With PBEsol, we obtain for the Σ99 (7 7 10)[1-10] symmetric tilt grain boundary in bcc Ta (remark: the same calculation in r2SCAN missed its lab check; may depend on the cell's size) a specific grain boundary energy of 1.317 J/m^2.
With LAK ΔSCF on r2SCAN geometries, we obtain for an O atom (of a hydroxyl; neighbours Ga at 1.89 Å (which has 4 O), Zn at 2.04 Å (5 O); H at 1.005 Å; 1.0 Å from the defect) at interstitial H (charge +1; as a hydroxyl; nearest metals Zn at 2.3 Å, Ga at 2.4 Å, Zn at 2.9 Å, Zn at 3.0 Å and In at 3.0 Å) in amorphous InGaZnO_x (In/Ga/Zn molar ratio 2/1/1) (remark: a learned potential made the glass; the structure isn't a minimum in HSE06; without the cell's charged background, about 0.2 eV higher per unit of positive charge) a ΔBE(O 1s) relative to the O mean in the defect-free film of 1.34 eV.
Calculations on tricarbonyl(trimethylenemethane)ruthenium adsorbed on a full inhibitor layer of tris(dimethylamino)(methyl)silane (bound by SiMe(NMe2)3 + H* → SiC5H15N2* + C2H7N; 1.4 per nm²) on amorphous SiO2 with 4.1 OH/nm² (1.45 nm² cell, gas at 10 Pa) with transition-state theory on r2SCAN+rVV10 (remark: not checked against measurements; one patch of a glass that a learned potential made; the slab has a lower form; with estimated vibrations) yield a log10 of the equilibrium fractional coverage by the intact molecule at 250 °C, ignoring reactions of -8.3.
Calculations on an ordered monolayer of the alkyne C10H18 (R-C≡CH → RCC* + ½ H2, R = octyl) on (110) face of bare molybdenum (4.09 molecules per nm², 2 per cell) with rev-vdW-DF2 (remark: this kind of calculation missed its lab check; such changes were mostly too negative) yield a WF shift vs. uncoated substrate of -0.86 eV.
Calculations on H2 adsorbed on Rh(111) precovered with 2.5 (EtCp) per nm² (1.57 nm² cell) with rev-vdW-DF2 (remark: an adsorbed state may be short-lived; it may split as it lands) yield a net Bader charge of the adsorbate of -0.01 e, an adsorption-induced work function change of 0.03 eV and a highest harmonic wavenumber of the adsorbate of 4245 cm-1.
With r2SCAN, we obtain for the shifted (110) antiphase boundary in BeSe (space group F-43m) (after sliding sideways from the ideal structure, repeated every 30 Å) (remark: not checked against measurements) a calculated band gap reduction of 0.085 eV, a valence band maximum relative to that of the perfect crystal of 0.078 eV and an E_CBM − E_CBM(perfect crystal) of -0.007 eV.
With DD-RSH-CAM, we obtain for interstitial Mo in ferroelectric LiTaO3 (space group R3c) (remark: a lower state may be missing; the guest may have taken a host atom's site; this method missed its lab check on levels) an E_ZPL (electron capture, initial charge +5) of 3.41 eV, a dFC (electron capture, initial charge state +5) of 1.22 eV, a mean energy of the phonons coupled to electron capture by a center of charge +5 of 84 meV, a lower bound on the Huang–Rhys factor S for electron capture in charge state +5 of 14.5, a classical electron capture barrier for charge state +5 of 0.99 eV and an emission peak energy for radiative electron capture in charge state +5 of 2.19 eV.
With RPBE//r2SCAN+rVV10, we obtain for the reaction O(surface) + H2S(g) → S(surface) + H2O(g) on rearranged form of bare monoclinic HfO2(001), after replacing 11.4 O per nm² by S (1.05 nm² cell) (remark: not checked against measurements; a rebuilt layer, which a real surface needn't reach) a mean ΔE_rxn from zero up to this coverage of 0.50 eV and an average reaction energy from 8.5 per nm² to this coverage of 0.83 eV.
Calculations on adsorbed CH3N(C)CH2CH2N on Al/Ni-terminated NiAl(110) with optB88-vdW//rev-vdW-DF2 (remark: the same calculation in rev-vdW-DF2 missed its lab check) yield a formation energy (gas-phase references: CH4, NH3, H2) of 4.34 eV.
Calculations on gaseous ZnCpCl (name: chloro(cyclopentadienyl)zinc) with B2GP-PLYP-D3(BJ)//ωB97X-D3(BJ) (remark: not checked against measurements) yield a vertical ionisation energy (VIE) of 9.15 eV, an adiabatic ionization energy (AIE) including structural rearrangement of the cation of 8.50 eV, an electron affinity (adiabatic, anion rearranged) of 0.68 eV and a vertical detachment energy of the rearranged anion of 2.33 eV.
With r2SCAN+rVV10, we obtain for free-standing 2H-MoSe2 monolayer with N at the Se site (remark: such values missed their lab check) a donor level (+/0) above Ev of -0.14 eV, a donor level (+/0) below Ec of 1.71 eV, an ε(+1/0) − E_vac of -5.72 eV, an acceptor level (0/-) above Ev of 0.78 eV, an acceptor level (0/-) below Ec of 0.79 eV and an ε(0/-1) − E_vac of -4.80 eV.
With rev-vdW-DF2, we obtain for the reaction Ru(cymene)(chd)* → Ru(cyclo[CH2CHCHCHCHCH])(cymene)* + H* on Ru(0001) precovered with 3.8 NH per nm² (1.59 nm² cell, chd: 1,3-cyclohexadiene, cymene: p-cymene) a C-H bond length in the transition state (breaking bond) of 1.53 Å, an abs(ν_imag) at the TS, rigid slab of 832 cm-1, a q_Bader(ads) at the TS of -0.15 e and a zero-point energy correction to the forward activation energy of -0.25 eV.
With rev-vdW-DF2, we obtain for Ag in place of one Si atom 2.7 Å below the Si-terminated IrSi(011) surface (axes b < a < c) (remark: this method missed its lab check on pure metals; reference state: a whole plane shifted sideways, so it may depend on the slab's size) an impurity segregation energy, E(this site) − E(same site type 4.5 Å deep) of 0.05 eV.
With B2GP-PLYP-D3(BJ)//ωB97X-D3(BJ), we obtain for the gas-phase dissociative electron attachment e⁻ + Mo(EtCp)(CO)2 → Mo(CO)2 + EtCp⁻ (remark: not checked against measurements; a ground state's spin is unsure) a thermochemical reaction threshold ΔE(0 K) of 2.93 eV.
Calculations on In(SH)2 → In(SH) + SH (gas phase) with PBE0-D3(BJ)//ωB97X-D3(BJ) (remark: not checked against measurements) yield a bond strength (BDE, 0 K) of 1.47 eV.
With ωB97M-V//ωB97X-D3(BJ), we obtain for the gas-phase dissociative ionization e⁻ + Pd(PF3)3 → Pd(PF3)2⁺ + PF3 + 2 e⁻ (remark: not checked against measurements) a thermochemical reaction threshold ΔE(0 K) of 9.30 eV.
Calculations on polar orthorhombic (Pca21) HfO2 with La on 6.25% of the cation sites, Y on 6.25% of the cation sites and compensating vacancies on 3.12% of the O sites (stress-free, one quasi-random Hf28La2Y2O62 cell) with r2SCAN yield a ⟨ε^S⟩, static relative permittivity of 23.5, a static dielectric constant along the long a axis at fixed strain of 20.2, an εb at fixed strain (static) of 23.9 and a static relative permittivity εr along the polar c-axis at constant strain of 26.4.
With rev-vdW-DF2, we obtain for the reaction AlH(N(CH3)3)* → Al(N(CH3)3)* + H* on Al-terminated θ-CuAl2(001) (remark: the surface itself rearranges) an Al-H bond length in the transition state (breaking bond) of 2.49 Å, an abs(ν_imag) at the TS, rigid slab of 71 cm-1 and a zero-point energy correction to the forward activation energy of -0.03 eV.
Calculations on w-ZnS:Mg with Mg at 8.33% of cation sites (stress-free, one quasi-random Zn44Mg4S48 cell, single domain) with r2SCAN+rVV10 (remark: not checked against measurements) yield a piezoelectric strain coefficient d33 of 2.8 pm/V, a piezoelectric strain coefficient d31 of -1.7 pm/V, a piezoelectric strain coefficient d15 of -5.1 pm/V and a d33,f of a substrate-clamped film along the c axis of 1.71 pm/V.
Calculations on Sc in place of Ga paired with Sc in place of Ga at the 180° domain wall on (21-30) in wurtzite GaN (an IDB* with a kink every 2½ cells, whose step moves those kinks, charge 0, defect at (0.333, 0.667, 0) and (-0.667, -0.333, 0) of the non-polar parent's cell, one defect per 87 Å² of wall) with HSE06 on r2SCAN+rVV10 geometries (remark: not checked against measurements) yield an E_bind (defect–wall, positive when attractive) of 0.105 eV and a defect energy offset between the two domains, magnitude of 0.000 eV.
With HSE06 ΔSCF on r2SCAN geometries, we obtain for an O atom (neighbours Ga at 1.85 Å (which has 4 O), Zn at 1.97 Å (4 O), In at 2.24 Å (6 O), Zn at 2.47 Å (4 O)) in amorphous InGaZnO_x (In/Ga/Zn molar ratio 5/1/3) (defect-free, quenched sample 2) (remark: not checked against measurements; a learned potential made the glass) a ΔBE(O 1s) relative to the O mean in the defect-free film of 0.46 eV.
Calculations on the gas-phase dissociative ionization e⁻ + VCl3(NMe2) → VCl2(NMe2) + Cl⁺ + 2 e⁻ with PBE0-D3(BJ)//ωB97X-D3(BJ) (remark: not checked against measurements) yield a thermochemical reaction threshold ΔE(0 K) of 16.40 eV.
With r2SCAN, we obtain for slip by 1/2[1-10] on (111) in Cu3Au (space group Pm-3m) (between atomic planes 2.12 Å apart, under 2% tensile biaxial strain in the plane) (remark: not checked against measurements) a γus (normal and lateral relaxation) of 322 mJ/m² and a normalized displacement at the GSFE curve maximum, with sideways relaxation also allowed of 0.73.
With r2SCAN, we obtain for the 13 O atoms (those within 4 Å of the defect) at an O vacancy (charge 0; the missing O was bonded to 1 In, 1 Ga and 2 Zn; nearest metals Ga at 1.7 Å, Zn at 1.8 Å, Zn at 2.3 Å, In at 2.4 Å and Zn at 3.2 Å) in amorphous InGaZnO4 (remark: not checked against measurements; a learned potential made the glass) a mean O 1s binding energy shift in the initial-state approximation, relative to the same atoms without the defect of -0.08 eV.